DFT results

RuF4 adsorbate on Ru/Si-terminated RuSi(110) in the CsCl structure was studied in detailed balance with unit sticking on RPBE//rev-vdW-DF2 (remark: the same calculation in rev-vdW-DF2 missed its lab check on binding energies), where its log10 of the desorption rate constant in s⁻¹ (200 °C) equals -4.6, its log10 of the desorption rate constant in s⁻¹ (300 °C) equals -0.5 and its log10 of the desorption rate constant in s⁻¹ (400 °C) equals 2.3.
Within detailed balance with unit sticking on RPBE//rev-vdW-DF2, SiH2Br2 adsorbed on Si/Ti-terminated C54-TiSi2(131) (axes a < b < c) (remark: the same calculation in rev-vdW-DF2 missed its lab check on binding energies; an adsorbate has partly split; some starts fell apart, so it may be short-lived) is found to have a log10 of the desorption rate constant in s⁻¹ (200 °C) of 8.9, a log10 of the desorption rate constant in s⁻¹ (300 °C) of 10.3 and a log10 of the desorption rate constant in s⁻¹ (400 °C) of 11.2.
Within detailed balance with unit sticking on rev-vdW-DF2, SiFI3(ads) on the mixed Mo–Si termination of tetragonal MoSi2(110) (remark: this method missed its lab check on binding energies) is found to have a log10 of the desorption rate constant in s⁻¹ (200 °C) of -15.2, a log10 of the desorption rate constant in s⁻¹ (300 °C) of -9.6 and a log10 of the desorption rate constant in s⁻¹ (400 °C) of -5.7.
MoCp2Cl2 adsorbed on Mo(110) was studied in detailed balance with unit sticking on optB88-vdW//rev-vdW-DF2 (remark: the same calculation in rev-vdW-DF2 missed its lab check on binding energies; some starts fell apart, so it may be short-lived), where its log10 of the desorption rate constant in s⁻¹ (200 °C) equals -16.6, its log10 of the desorption rate constant in s⁻¹ (300 °C) equals -10.6 and its log10 of the desorption rate constant in s⁻¹ (400 °C) equals -6.4.
Within detailed balance with unit sticking on rev-vdW-DF2, surface-bound SiF$_3$N(CH$_3$)$_2$ on silicon-terminated NbSi$_2$(10$\bar{1}$2) (remark: this method missed its lab check on binding energies) is found to have a log10 of the desorption rate constant in s⁻¹ (200 °C) of 11.9, a log10 of the desorption rate constant in s⁻¹ (300 °C) of 12.8 and a log10 of the desorption rate constant in s⁻¹ (400 °C) of 13.4.
Within detailed balance with unit sticking on r2SCAN+rVV10//rev-vdW-DF2, the WBr4/W(110) adsorption system (remark: the same calculation in rev-vdW-DF2 missed its lab check on binding energies; some starts fell apart, so it may be short-lived) is found to have a log10 of the desorption rate constant in s⁻¹ (200 °C) of -46.4, a log10 of the desorption rate constant in s⁻¹ (300 °C) of -35.1 and a log10 of the desorption rate constant in s⁻¹ (400 °C) of -27.2.
surface-bound AlH$_2$(MeNC(Me)NMe) on Ir(111) (Me-amd: N,N'-dimethylacetamidinate) was studied in detailed balance with unit sticking on RPBE//rev-vdW-DF2 (remark: the same calculation in rev-vdW-DF2 missed its lab check on binding energies; a bond is so stretched that an adsorbate may be little more than its pieces), where its log10 of the desorption rate constant in s⁻¹ (200 °C) equals -14.8, its log10 of the desorption rate constant in s⁻¹ (300 °C) equals -9.2 and its log10 of the desorption rate constant in s⁻¹ (400 °C) equals -5.3.
Within detailed balance with unit sticking on optB88-vdW//rev-vdW-DF2, NH3 adsorbed on Al-terminated γ-TiAl(110) (remark: the same calculation in rev-vdW-DF2 missed its lab check on binding energies) is found to have a log10 of the desorption rate constant in s⁻¹ (200 °C) of 6.6, a log10 of the desorption rate constant in s⁻¹ (300 °C) of 8.0 and a log10 of the desorption rate constant in s⁻¹ (400 °C) of 9.0.
CH3CCH adsorbed on Ru(10-15) was studied in detailed balance with unit sticking on rev-vdW-DF2 (remark: this method missed its lab check on binding energies), where its log10 of the desorption rate constant in s⁻¹ (200 °C) equals -17.4, its log10 of the desorption rate constant in s⁻¹ (300 °C) equals -11.4 and its log10 of the desorption rate constant in s⁻¹ (400 °C) equals -7.2.
the C$_2$H$_4$ adsorbate on the Co/Si-terminated CoSi(100) facet was studied in detailed balance with unit sticking on rev-vdW-DF2 (remark: this method missed its lab check on binding energies), where its log10 of the desorption rate constant in s⁻¹ (200 °C) equals 2.9, its log10 of the desorption rate constant in s⁻¹ (300 °C) equals 5.2 and its log10 of the desorption rate constant in s⁻¹ (400 °C) equals 6.8.
the aluminum amidinate Al(iPr-amd)I2 on the CoAl (110) surface terminated by aluminum and cobalt (iPr-amd: N,N'-diisopropylacetamidinate) was studied in detailed balance with unit sticking on rev-vdW-DF2 (remark: this method missed its lab check on binding energies; an adsorbate has partly split), where its log10 of the desorption rate constant in s⁻¹ (200 °C) equals -18.5, its log10 of the desorption rate constant in s⁻¹ (300 °C) equals -12.0 and its log10 of the desorption rate constant in s⁻¹ (400 °C) equals -7.4.
SiF$_4$ on the Ni/Si-terminated NiSi(010) surface (b < a < c setting) was studied in detailed balance with unit sticking on optB88-vdW//rev-vdW-DF2 (remark: the same calculation in rev-vdW-DF2 missed its lab check on binding energies), where its log10 of the desorption rate constant in s⁻¹ (200 °C) equals 12.4, its log10 of the desorption rate constant in s⁻¹ (300 °C) equals 12.7 and its log10 of the desorption rate constant in s⁻¹ (400 °C) equals 12.9.
CH3CH(CH3)NCCH2 adsorbed on Si-terminated CoSi2(111) was studied in detailed balance with unit sticking on rev-vdW-DF2 (remark: this method missed its lab check on binding energies), where its log10 of the desorption rate constant in s⁻¹ (200 °C) equals -5.9, its log10 of the desorption rate constant in s⁻¹ (300 °C) equals -1.5 and its log10 of the desorption rate constant in s⁻¹ (400 °C) equals 1.5.
the AlI adsorbate on the Al/Rh-terminated RhAl(110) facet was studied in detailed balance with unit sticking on optB88-vdW//rev-vdW-DF2 (remark: the same calculation in rev-vdW-DF2 missed its lab check on binding energies), where its log10 of the desorption rate constant in s⁻¹ (200 °C) equals -15.3, its log10 of the desorption rate constant in s⁻¹ (300 °C) equals -9.8 and its log10 of the desorption rate constant in s⁻¹ (400 °C) equals -6.0.
CH$_3$C(CH$_2$)OH(ads) on Rh(211) was studied in detailed balance with unit sticking on rev-vdW-DF2 (remark: this method missed its lab check on binding energies), where its log10 of the desorption rate constant in s⁻¹ (200 °C) equals -1.0, its log10 of the desorption rate constant in s⁻¹ (300 °C) equals 2.2 and its log10 of the desorption rate constant in s⁻¹ (400 °C) equals 4.4.
CH3I adsorbed on Al-terminated Al3Ti(110) was studied in detailed balance with unit sticking on rev-vdW-DF2 (remark: this method missed its lab check on binding energies), where its log10 of the desorption rate constant in s⁻¹ (200 °C) equals 10.7, its log10 of the desorption rate constant in s⁻¹ (300 °C) equals 11.3 and its log10 of the desorption rate constant in s⁻¹ (400 °C) equals 11.7.
the (CH3)2NNH2/Cu(111) adsorption system was studied in detailed balance with unit sticking on optB88-vdW//rev-vdW-DF2 (remark: the same calculation in rev-vdW-DF2 missed its lab check on binding energies), where its log10 of the desorption rate constant in s⁻¹ (200 °C) equals 8.0, its log10 of the desorption rate constant in s⁻¹ (300 °C) equals 9.6 and its log10 of the desorption rate constant in s⁻¹ (400 °C) equals 10.7.